Calculated properties

r2SCAN meta-GGA run on Al₂NP [Cm] finished: a-axis length = 11.42 Å, lattice parameter b = 3.460 Å, length of lattice vector c = 6.050 Å, calculated density = 2.800 g cm⁻³, mean NN distance = 2.019 Å, β (conventional cell) = 100.9 °
r2SCAN meta-GGA run on BaTa₂O₆ [P3̄1m], +1.6% biaxial strain in the (0001) plane finished: a-axis length = 5.447 Å, length of lattice vector c = 5.578 Å, calculated density = 6.896 g cm⁻³, mean NN distance = 2.085 Å, shortest Ta–neighbor distance in the first coordination shell = 2.003 Å, longest Ta–neighbour distance in the first coordination sphere = 2.003 Å; vs expt.: unstrained BaTa2O6 (hexagonal, P6/mmm): density 7.65 g/cm³ (experimental density)
r2SCAN meta-GGA run on Sn3Ge4C3 [Cm] (remark: doubtful: the k-mesh, or the interpolation on it, may be too coarse) finished: a-axis length = 21.38 Å, lattice parameter b = 3.319 Å, ⟨d_NN⟩ for Ge = 2.107 Å
r2SCAN meta-GGA run on BaSrPt₂As₂ [P3̄m1] finished: a-axis length = 4.296 Å, length of lattice vector c = 9.334 Å, calculated density = 8.516 g cm⁻³, mean NN distance = 2.784 Å
r2SCAN meta-GGA run on La₂PtAl₃ [R3̄m], at 0.5 GPa finished: a-axis length = 5.664 Å, length of lattice vector c = 13.63 Å, calculated density = 7.285 g cm⁻³, mean NN distance = 2.962 Å, shortest La–neighbor distance in the first coordination shell = 3.287 Å, longest La–neighbour distance in the first coordination sphere = 3.469 Å
r2SCAN meta-GGA run on Mo₃C₂ [R3̄c] finished: a-axis length = 5.160 Å, length of lattice vector c = 15.21 Å, calculated density = 8.862 g cm⁻³, mean NN distance = 2.097 Å
r²SCAN+D3(BJ) run on MgPt3O8 [R-3m] finished: a-axis length = 6.173 Å, length of lattice vector c = 12.74 Å, calculated density = 8.736 g cm⁻³, mean NN distance = 1.994 Å
r2SCAN meta-GGA run on NbNi [P4/nmm] finished: a-axis length = 3.157 Å, length of lattice vector c = 5.774 Å, calculated density = 8.750 g cm⁻³, mean NN distance = 2.579 Å, average distance between Nb and its 14 nearest neighbours = 2.881 Å
r²SCAN+D3(BJ) run on HfSeTe [P3m1], +3% biaxial strain in the (0001) plane finished: a-axis length = 3.978 Å, length of lattice vector c = 6.416 Å, calculated density = 7.271 g cm⁻³, mean NN distance = 2.764 Å, shortest Hf–neighbor distance in the first coordination shell = 2.693 Å, longest Hf–neighbour distance in the first coordination sphere = 2.907 Å
r²SCAN+D3(BJ) run on ZnSiN₂ [R3m], at 20 GPa finished: a-axis length = 2.956 Å, length of lattice vector c = 15.11 Å, calculated density = 5.294 g cm⁻³, mean NN distance = 1.733 Å, shortest N–neighbor distance in the first coordination shell = 1.614 Å, longest N–neighbour distance in the first coordination sphere = 1.995 Å
r2SCAN meta-GGA run on Li₂ZnGeTe₄ [I4̄2m] finished: a-axis length = 6.052 Å, length of lattice vector c = 12.89 Å, calculated density = 4.658 g cm⁻³, mean NN distance = 2.645 Å, average distance between Li and its 4 nearest neighbours = 2.714 Å
r2SCAN meta-GGA run on Ba₂BiNbO₆ [R3̄], +2% biaxial strain in the (0001) plane finished: a-axis length = 6.217 Å, length of lattice vector c = 14.45 Å, calculated density = 6.927 g cm⁻³, mean NN distance = 2.198 Å, shortest O–neighbor distance in the first coordination shell = 2.008 Å, longest O–neighbour distance in the first coordination sphere = 2.008 Å